DFT results

## ZrCl2Br2 (space group P2/c)
HSE06+D3(BJ) results
ΔEf: -1.9 eV atom⁻¹

## GdRuO4(001) (space group P21/c), film thickness 10.8 Å
DFT-PBEsol results
remark: not the ground state; doubtful
specific surface energy: 1.0 J/m^2

## Rb2TcBr2I4 (space group C2/m), (110) surface, 12.3 Å film
MS-B86bl results
calculated band-gap energy: 0.0 eV

## ordered PtNiGe0.5Si0.5 (space group P4mm), Ge_Ni^{0}, 24-atom simulation cell, with respect to the elemental phases
TM results
remark: doubtful: it includes the strain energy of another functional's geometry
energy of formation: 3.2 eV

## V3B2 (space group P4/mbm), F_B, 1/12 substitution
PBEsol+DMFT results
largest long-lived d-shell local moment in the paramagnetic state: 0.136 Bohr magnetons
largest instantaneous d-shell magnetic moment: 1.821 Bohr magnetons

## KNa2LaCl6 (space group R3), Pb_Na (site 1 of 2), 1/6 substitution
DFT-PBEsol results
total spin magnetic moment of the cell: 1 Bohr magnetons
highest spin magnetic moment among all atomic sites: 0.285 Bohr magnetons

## Sr3PdCu(100) (space group P21/m), film thickness 14.1 Å
DFT-PBEsol results
mean density of states in a window of roughly ±0.2 eV centred on EF: 0.514 states/eV per atom

## AgGaP2S6 (space group C2), sheet, 2-layer
DFT (LDA) results
effective mass of electrons: 0.33 m0

## Li2TlAsS4(100) (space group I-42m), film thickness 16.5 Å
DFT (LDA) results
calculated band-gap energy: 1.4 eV

## Cd6S2Se3Te(10-10) (space group P31m), film thickness 19.3 Å
DFT-HSE06 results
E_vac − E_VBM: 6.2 eV

## Zr6CN2(10-10) (space group P-31m), film thickness 19.6 Å
r2SCAN+SOC results
electron work function: 3.1 eV

## La2MnPt3As4 (space group P-4m2), Va_Pt^{0} (4-fold site), 30-atom simulation cell, with respect to the elemental phases
PET-OMat-S (machine-learned potential) results
remark: not the ground state
energy of formation: 1.2 eV